First-principles data

With r²SCAN+U, we obtain for monoclinic iron orthoniobate (FeNbO4) in C2/m, No. 12 (600 K) a phonon frequency below which 50% of the heat is carried for a grain size of 100 nm of 91 cm-1 and a phonon frequency below which 90% of the heat is carried for a grain size of 100 nm of 384 cm-1.

With r²SCAN+rVV10, we obtain for CrMoS4 in P-6m2 an average phonon frequency ⟨ω⟩ of 288 cm-1, a T_D derived from the average phonon frequency of 552 K, a widest gap in the phonon density of states of 0 cm-1, an E_ZPE of 53.5 meV atom⁻¹ and a specific heat at constant volume at 298 K of 0.456 J/(g K).